Crystal & Case & Theory & Remark & Result \\
\hline
amorphous oxide with a metal composition of In:Ga:Zn = 1:4:1 & Ga atom (bonded to 4 O; 3.52 Å from the defect) at an O vacancy holding one H (charge -1; as H on metal; the missing O was bonded to 3 Ga; nearest metals Ga at 1.7 Å, Ga at 1.7 Å, Ga at 1.7 Å, Ga at 3.5 Å and Ga at 3.7 Å) & r²SCAN & such values missed their lab check; a learned potential made the glass; metals trap two of the electrons, and in HSE06 such forms are almost never as stable as charge +1 & ⁷¹Ga C_Q 20.6 MHz; EFG asymmetry parameter η 0.29 \\
amorphous In-Ga oxide (In:Ga = 1:2) & Ga atom (bonded to 5 O; 3.68 Å from the defect) at an O vacancy (charge 0; the missing O was bonded to 1 In and 2 Ga; nearest metals Ga at 1.5 Å, In at 1.5 Å, Ga at 2.5 Å, Ga at 3.3 Å and In at 3.4 Å) & LAK on r²SCAN geometries & such values missed their lab check; a learned potential made the glass & ⁷¹Ga C_Q 10.9 MHz \\
amorphous Ga-Zn oxide (Ga:Zn = 5:1) & Ga atom (bonded to 5 O at 1.83 to 2.10 Å), defect-free, quenched sample 8 & LAK on r²SCAN geometries & such values missed their lab check; a learned potential made the glass; the sign means little, as η is near 1 & ⁷¹Ga C_Q 24.2 MHz \\
amorphous In-Ga-O with In:Ga = 1:5 & Ga atom (bonded to 5 O; 3.98 Å from the defect) at an O vacancy (charge +2; the missing O was bonded to 1 In and 2 Ga; nearest metals Ga at 2.2 Å, Ga at 2.4 Å, Ga at 2.8 Å, Ga at 2.8 Å and In at 2.9 Å) & HSE06 on r²SCAN geometries & such values missed their lab check; a learned potential made the glass & ⁷¹Ga C_Q -19.6 MHz \\
amorphous Ga-Zn-O with Ga:Zn = 2:1 & Ga atom (bonded to 4 O; 2.80 Å from the defect) at interstitial H (charge +1; as a hydroxyl; nearest metals Zn at 2.4 Å, Ga at 2.5 Å, Ga at 2.8 Å, Ga at 2.8 Å and Ga at 2.9 Å) & r²SCAN & such values missed their lab check; a learned potential made the glass; includes a lasting rearrangement of the glass & ⁷¹Ga C_Q 17.5 MHz; EFG asymmetry parameter η 0.49 \\
Ga$_{2}$O$_{3}$ in the amorphous phase & Ga atom (neighbours O at 1.89, 1.91, 1.91, 1.96 and 2.05 Å; nearest metal Ga at 2.86 Å; 2.16 Å from the defect) at an O vacancy (charge +2; the missing O was bonded to 4 Ga; nearest metals Ga at 2.1 Å, Ga at 2.2 Å, Ga at 2.3 Å, Ga at 2.5 Å and Ga at 3.4 Å) & LAK on r²SCAN geometries & such values missed their lab check; a learned potential made the glass & ⁷¹Ga C_Q 14.9 MHz; EFG asymmetry parameter η 0.51 \\
amorphous Ga-Zn-O with Ga:Zn = 1:1 & Ga atom (bonded to 5 O at 1.86 to 2.04 Å), defect-free, melt-quenched sample 7 & LAK on r²SCAN geometries & such values missed their lab check; a learned potential made the glass & ⁷¹Ga C_Q -11.9 MHz \\